Within DD-RSH-CAM, a Nb_Pb center in tetragonal PbTiO3 is found to have a PL band width W(300 K) for electron capture by the +3 state of 0.63 eV.

A Mn_Mg center in MgZnO2 (magnesium zinc oxide) in Pmc21 (alloy with ordered site occupancies) was studied in HSE06 (remark: this method missed its lab check on levels), where its PL band width W(300 K) for electron capture by the +1 state equals 0.78 eV.

Interstitial Ti in Al2SbAs in P-4m2 (an ordered alloy) was studied in DD-RSH-CAM (remark: a lower state may be missing; this method missed its lab check on levels), where its PL band width W(300 K) for electron capture by the +2 state equals 0.20 eV.

Within HSE06, Cr on Dy's site in Dy2O3 in Ia-3 (on the 8a site with 6 O neighbours at a mean 2.28 Å) (remark: this method missed its lab check on levels) is found to have a PL band width W(300 K) for electron capture by the +1 state of 0.72 eV.

A Pd_Zn center in ZnTe (zinc telluride) was studied in HSE06, where its PL band width W(300 K) for electron capture by the 0 state equals 0.24 eV.

Within DD-RSH-CAM, Er on Al's site in GaAl7N8 in Cm (an ordered alloy, on the 2a site with 4 N neighbours at a mean 1.90 Å) is found to have a PL band width W(300 K) for electron capture by the +1 state of 0.58 eV.

A Ce_Al center in ScAl7N8 (scandium aluminum nitride) in Cm (ordered alloy, Wyckoff position 2a, coordinated by 4 N at an average distance of 1.91 Å) was studied in DD-RSH-CAM (remark: not checked against measurements), where its emission bandwidth at 300 K for hole capture by a center of charge 0 equals 0.66 eV.

A Re_Hf center in HfZrO4 (hafnium zirconium oxide) in P-1 (alloy with ordered site occupancies) was studied in HSE06, where its emission bandwidth at 300 K for hole capture by a center of charge 0 equals 0.74 eV.

Within HSE06, interstitial W in InAl3As4 in P-43m (an ordered alloy) (remark: a lower state may be missing; this method missed its lab check on levels) is found to have an emission bandwidth at 300 K for hole capture by a center of charge 0 of 0.23 eV.

Within DD-RSH-CAM, a Ni_i center in hawleyite (CdS) (remark: a lower state may be missing; this method missed its lab check on levels) is found to have an emission bandwidth at 300 K for hole capture by a center of charge +1 of 0.42 eV.

Within HSE06, an Ar_i center in rhombohedral YOF in R-3m (remark: a lower state may be missing; the carriers may be the host's own; a charge may not be stable; this method missed its lab check on levels) is found to have a PL band width W(300 K) for electron capture by the +1 state of 0.69 eV.

Within HSE06, a Si_i center in Mg3CdTe4 (magnesium cadmium telluride) in P-43m (alloy with ordered site occupancies) (remark: a lower state may be missing; a charge may not be stable; this method missed its lab check on levels) is found to have an emission bandwidth at 300 K for hole capture by a center of charge 0 of 0.37 eV.